DFT results

According to rev-vdW-DF2//r2SCAN+rVV10, initially bare Ir(111), after adsorbing 7.9 O per nm² (0.76 nm² cell) (remark: r2SCAN+rVV10 missed its lab check on level shifts) has a work function of 6.15 eV and a change in work function from the unmodified surface of 0.38 eV.
At the ωB97M(2) with measured sublimation enthalpies level, the reaction MoO2(acac)2(g) + 4/3 BH3(g) → Mo(s) + 4/3 BH2OC(CH3)(CHC(CH3)(O))(g) + 10/3 CO(g) + 3 H2(g) (acac: acetylacetonate) (remark: the same calculation in ωB97M-V missed its lab check) shows a reaction enthalpy at 298 K of 1.61 eV.
At the DD-r2SCAN level, Hg_Mg in MgO (net magnetization 2 μB (q = +2), 1 μB (q = +1)) shows a mass-weighted displacement ΔQ between the charge states (+2/+1) of 1.30 amu^½ Å and a largest displacement of an atom between the charge states (+2/+1) of 0.16 Å.
According to RPBE, diffusion of cobalt-site indium via cobalt vacancies in hcp Co (path: the lowest for long-range travel) (remark: a rival form or path lies close; this method missed its lab check) has a migration barrier at a hydrostatic volume change of -1.5% of 1.140 eV, a migration barrier at a hydrostatic volume change of +1.5% of 1.062 eV, a migration barrier at -2% biaxial strain in the (001) plane of 1.130 eV, a migration barrier at +2% biaxial strain in the (001) plane of 1.060 eV, a migration barrier at -1% strain under uniaxial stress along [100] in the most favourable orientation of 1.062 eV and a migration barrier at +1% strain under uniaxial stress along [100] in the most favourable orientation of 1.064 eV.
At the HSE06-D3(BJ)//r2SCAN+rVV10 level, the reaction Bi(CH3)3(g) → Bi(CH3)2* + CH3* (dissociative adsorption; Bi(CH3)2 goes to the P atom and CH3 to the Ga atom) at two bonded surface atoms (bare Ga and bare P) on clean (110)-oriented GaP surface (cell area 1.25 nm²) (remark: its k-points omit Γ, so the gap may be too wide) shows a calculated gap of the thin slab with its surface states (before the step) of 2.34 eV, a highest occupied level of the slab (before the step, relative to vacuum) of -6.03 eV, a lowest unoccupied level of the slab (before the step, relative to vacuum) of -3.69 eV, a calculated gap of the thin slab with its surface states (at the transition state) of 1.73 eV and a calculated gap of the thin slab with its surface states (with the products adsorbed) of 2.34 eV.
According to RPBE-D3(0) on r2SCAN+rVV10 geometries, one Si atom on free-standing h-BN monolayer with a V4 pore (one N plus three neighbours removed) whose 6 rim atoms each bond one H (remark: r2SCAN+rVV10 missed the one such barrier measured; the atom probably desorbs more easily than it passes; assumes that the spin changes freely; partly strain, at r2SCAN+rVV10's lattice constant) has a barrier to pass through the sheet from where it lands of 1.30 eV.
According to hybrid DFT (HSE06), the V_O-Ag_Zn associate in ZnO (net magnetization 1 μB (q = +2), 0 μB (q = +1)) (remark: such energies were too low in their lab check) has a vertical emission energy if radiative (electron capture at charge +2) of 1.32 eV and a vertical photoionization energy (hole release from charge +2) of 1.23 eV.
At the r2SCAN-D4//rev-vdW-DF2 level, the sublimation 1/2 Zn2(C6H19N4Si)2(hmds)2(s) → ZnC12H37N5Si3(g) (C6H19N4Si has SMILES CN(C)[Si]([NH-])(N(C)C)N(C)C) (P21/c molecular crystal with 2 formula units in the primitive unit cell) (remark: the same calculation in rev-vdW-DF2 missed its lab check on differences between like compounds) shows a static sublimation energy (no vibrations) of 155.9 kJ/mol and a sublimation enthalpy at 298 K (estimated as the static energy minus 2RT) of 151.0 kJ/mol.
According to rev-vdW-DF2, SiH2I adsorbed on a silicon-terminated C54 TiSi2(111) surface already carrying 4.4 CH3CH(CH3)O per square nanometer (supercell area of 1.36 nm²) (remark: the surface itself rearranges; the layer rearranges into a higher form than its reference, and a lower one may exist; the layer has a lower arrangement that the search missed; the search may have missed a lower arrangement of the layer) has a shortest bond from adsorbate Si to surface Si of 2.31 Å, a shortest bond from adsorbate Si to surface Ti of 2.76 Å, a shortest bond from adsorbate H to surface Ti of 1.98 Å, a longest Si-H bond length within the adsorbate of 1.57 Å and a Si-I bond length within the adsorbate of 2.55 Å.
According to ωB97X-D3(BJ), the gas-phase insertion WH2Cp2 + GeH2 → WH(GeH3)Cp2 has a reaction entropy at 298 K and 1 bar of -158.7 J/(mol K) and a zero-point contribution to the reaction enthalpy of 13.8 kJ/mol.
At the DFT (r2SCAN) level, C on Si's site next to a vacancy of O in alpha-quartz SiO2 (space group P3221) (net spin 1 μB at charge -1 and 0 μB at charge -2) (remark: it has rearranged away from the named sites; one charge would lose its carrier to a band; this method missed its lab check) shows a transition level above valence band (-1/-2) of 6.66 eV and a transition level below conduction band (-1/-2) of -0.05 eV.
At the ωB97M-V//ωB97X-D3(BJ) level, the gas-phase dissociation V(NtBu)F3⁺ → V(NtBu)F2 + F⁺ (remark: not checked against measurements; the double hybrid and the other functionals disagree; spin-contaminated; the ion is at best metastable) shows a dissociation energy at 0 K of 12.37 eV.
According to PBEsol (partly with r2SCAN force constants) + T-matrix and Boltzmann transport, C_O in alpha-Ga2O3 (q = -1, S = 1/2, no electron-phonon scattering, orientational average) (remark: the same calculation in r2SCAN missed its lab check on dopants that give free carriers; the defect's scattering is probably a little low; leaves out scattering by the defect's spin or reorientation; the change in the bonds probably reaches beyond the atoms calculated) has a lattice thermal conductivity at 300 K (1e17 defects/cm³) of 15.3 W/(m K), a lattice thermal conductivity at 300 K (1e18 defects/cm³) of 15.2 W/(m K), a lattice thermal conductivity at 300 K (1e19 defects/cm³) of 15.2 W/(m K), a lattice thermal conductivity at 300 K (1e20 defects/cm³) of 14.4 W/(m K) and a lattice thermal conductivity at 300 K (1e21 defects/cm³) of 10.8 W/(m K).
According to DD-PBE0 on HSE06 geometries, the Cu_i-S_O associate in monoclinic HfO2 (charge +2, spin 1/2, on the O site with 3 Hf at a mean 2.08 Å, about C1 symmetry, nucleus: S with 1 Cu at 2.25 Å and 3 Hf at 2.40 to 2.49 Å, part of the defect, 2.25 Å from the atom with the most spin) has a quadrupole coupling eQVzz/h of ³³S of -17.6 MHz and a net spin on the atom (in its Voronoi cell) of 0.139 electrons.
According to transition-state theory with Eckart tunneling on PW6B95-D3(BJ)//ωB97X-D3(BJ), the gas-phase ligand exchange Ta((CH3)3CN)(N(CH3)2)3 + SiH(CH3)3 → TaH((CH3)3CN)(N(CH3)2)2 + Si(CH3)3(N(CH3)2) (remark: not checked against measurements) has a log10 of the rate constant in cm³ molecule⁻¹ s⁻¹ (100 °C, high-pressure limit) of -23.4, a log10 of the rate constant in cm³ molecule⁻¹ s⁻¹ (200 °C, high-pressure limit) of -22.0, a log10 of the rate constant in cm³ molecule⁻¹ s⁻¹ (300 °C, high-pressure limit) of -21.1 and a log10 of the rate constant in cm³ molecule⁻¹ s⁻¹ (400 °C, high-pressure limit) of -20.4.
According to DFT (r2SCAN), Ca migration by the vacancy mechanism in HfN (space group Fm-3m) (on Hf's site, paired with a vacancy of Hf) (remark: this method missed its lab check) has an activation energy of diffusion at a fixed vacancy concentration of 4.73 eV.
According to rev-vdW-DF2, a bilayer of HfSSe (S-Hf-Se from the bottom) on ZrS2 midway between AbC AbC and AbC BcA stacking (sites lettered from the bottom, anions in capitals, strained to a common lattice) (remark: not checked against measurements) has an electrostatic potential step (vacuum above minus below) of 15.6 mV.
According to PBEsol on HSE06 geometries, the Ta_Zr-Ca_Zr associate in baddeleyite (ZrO2) (charge -2, spin 1/2, about C1 symmetry, nucleus: Zr with 7 O at 1.98 to 2.34 Å, 3.9 Å from the atom with the most spin) (remark: not checked against measurements) has a quadrupole coupling eQVzz/h of ⁹¹Zr of -33.8 MHz.
According to DD-RSH-CAM, Re on Al's site in YAG (Y3Al5O12) (space group Ia-3d) (on the 16a site with 6 O neighbours at a mean 1.92 Å) (remark: the carriers may be the host's own; a charge may not be stable; a further charge may be stable) has a highest stable charge of 4 e.
At the r2SCAN ΔSCF on r2SCAN+rVV10 geometries level, a Cl atom (in Cl3Ti; bonded to Ti) of the adsorbed product of the step N-H* + TiCl4 → N-TiCl3* + HCl on (10-10) surface of AlN with one NH2 group bound to each outermost aluminum atom and one hydrogen atom to each outermost nitrogen atom (θ = 1.08 nm⁻²) (remark: its lab check passed, but had no case like this; the product may have lower forms) shows a core-level Cl 2p3/2 binding energy (from the vacuum level of the adsorbate-free surface, calibrated to one measured line) of 201.37 eV.
At the LAK on r2SCAN geometries level, an H atom (neighbours Zn at 1.64 Å (which has 3 O), Zn at 1.65 Å (3 O); nearest O at 2.45 and 2.72 Å) at interstitial H (charge -1; as H on metal; nearest metals Zn at 1.6 Å, Zn at 1.7 Å, In at 3.3 Å, Zn at 3.5 Å and In at 3.6 Å) in amorphous indium-zinc oxide (1:1 In:Zn) (remark: such values missed their lab check, which had only other elements; a learned potential made the glass; usually not the lowest form at this charge; the sign means little, as η is near 1) shows a quadrupole coupling C_Q of ²H of 0.051 MHz and a field-gradient asymmetry η of 0.99.
According to LAK on r2SCAN geometries, a Ga atom (bonded to 4 O; 2.93 Å from the defect) at an O vacancy holding two H (charge +2; as one H on metal and a hydroxyl; the missing O was bonded to 3 Ga; nearest metals Ga at 1.9 Å, Ga at 2.0 Å, Ga at 2.1 Å, Zn at 3.0 Å and Ga at 3.1 Å) in amorphous Ga-Zn oxide (Ga:Zn = 5:1) (remark: such values missed their lab check; a learned potential made the glass) has a quadrupole coupling C_Q of ⁷¹Ga of 23.0 MHz.
At the DFT-PBEsol level, diffusion of the N self-interstitial along the (0001) twin boundary in WC-type TaN (remark: not checked against measurements) shows a segregation energy from the same defect in bulk TaN (negative if bound) of 0.12 eV.
According to DFT (r2SCAN), the Ge_Y-Al_Y associate in cubic Y2O3 (charge state -1, Y site with 6 O neighbours at 2.25–2.33 Å and Y site with 6 O neighbours at 2.28 Å) has a Bader charge of Y (one atom 4.7 Å from the defect's centre) of 2.20 e, a Bader charge of Y (mean over 2 atoms 4.9 Å from the defect's centre) of 2.20 e, a Bader charge of O (one atom 5.0 Å from the defect's centre) of -1.46 e, a Bader charge of O (one atom 5.4 Å from the defect's centre) of -1.46 e and a Bader charge of Y (one atom 5.4 Å from the defect's centre) of 2.20 e.
According to LAK on r2SCAN geometries, an O atom (bonded to 1 In and 2 Ga; 3.15 Å from the defect) at interstitial H (charge +1; as a hydroxyl; nearest metals Zn at 2.4 Å, Ga at 2.6 Å, In at 2.7 Å, Ga at 2.9 Å and Ga at 3.3 Å) in amorphous oxide with a metal composition of In:Ga:Zn = 1:4:1 (remark: such values missed their lab check; a learned potential made the glass) has a quadrupole coupling C_Q of ¹⁷O of 4.80 MHz.
According to r2SCAN on HSE06 geometries, Pt_Ti in rutile (TiO2) (charge -1, spin 1/2, about D2h symmetry, nucleus: Ti with 6 O at 1.88 to 1.99 Å, 3.58 Å from the atom with the most spin, mean of 4 alike) has a net spin on the atom (in its Voronoi cell) of 0.090 electrons.
According to TASK on r2SCAN geometries, the 3C polytype of SiC (F-43m) with indium substituting for 6.25% of the carbon at a dopant density of 3.0×10²¹ cm⁻³ (without spin-orbit coupling, periodic arrangement of neutral dopant atoms, undoped bulk r2SCAN cell dimensions) (remark: not checked against measurements; the valence band edge is ill-defined) has a shift on doping of the lowest level into which the valence band edge splits (majority spin) of -0.590 eV, a spectral weight of the lowest level into which the valence band edge splits (majority spin) of 67 %, a shift on doping of the second-lowest level into which the valence band edge splits (majority spin) of 1.988 eV and a spectral weight of the second-lowest level into which the valence band edge splits (majority spin) of 24 %.
According to HSE06 ΔSCF on r2SCAN+rVV10 geometries, a Si atom (in Cl5Si2; bonded to 3 Cl and Si) of reacted Si2Cl6 (split into Cl5Si2 (on As) and Cl (on Ga)) on pristine In0.5Ga0.5As (110) facet (θ = 0.69 nm⁻²) (remark: not checked against measurements; the alloy is an ordered stand-in; other products may be lower) has a core-level Si 2p3/2 binding-energy shift (relative to Si bonded to 3 Cl and Si in gaseous Si2Cl6) of -1.36 eV.
According to DFT (r2SCAN), a Zn atom (bonded to 4 O; 3.44 Å from the defect) (the higher in shift of 2 such) at interstitial H (charge -1; as H on metal; nearest metals Ga at 1.6 Å, In at 2.1 Å, Zn at 2.9 Å, Zn at 3.4 Å and Zn at 3.4 Å) in amorphous In-Ga-Zn oxide (In:Ga:Zn = 1:2:1) (remark: not checked against measurements; a learned potential made the glass; usually not the lowest form at this charge; includes a lasting rearrangement of the glass; without the cell's charged background, about 0.2 eV higher per unit of positive charge; with the core hole its sign may differ) has an initial-state Zn 1s binding-energy shift (relative to its element's mean in the defect-free film) of 0.28 eV and an initial-state Zn 1s binding-energy shift (relative to the same atom without the defect) of -0.05 eV.
At the rev-vdW-DF2 level, the reaction Al(CH3CH(CH2)CH3)(Me-amd)* → Al(Me-amd)* + CH3CH(CH2)CH3* on Al/Cu-terminated η2-CuAl(001) (axes b < c < a) (Me-amd: N,N'-dimethylacetamidinate) (remark: this method missed its lab check; a much lower path may exist) shows an activation barrier from the adsorbed reactant of 1.62 eV.
At the hybrid DFT (HSE06) level, missing O atom with Cl added, near the boundary of amorphous Al2O3 on amorphous SiO2 (0.6 Å into the a-Al2O3 from interface 1) (remark: one site in one model; a metastable level; includes a wider rearrangement of the stack; its depth differs with its charge; this method missed its lab check) shows a transition level above valence band of amorphous Al2O3 (+1/0) of 4.76 eV and a transition level above valence band of amorphous Al2O3 (0/-1) of 3.23 eV.
At the PBEsol on r2SCAN geometries level, molybdenum diffusion via vacancies in IrO2 (space group P4_2/mnm, No. 136) (substituting for Ir, as a complex with a vacant Ir site) (remark: not checked against measurements; a lower path may be missing; activation energies built on it missed their lab check) shows a migration barrier (in all three dimensions) of 5.40 eV and a top of the highest hop in which the guest moves (above the lowest guest-vacancy pair) of 4.86 eV.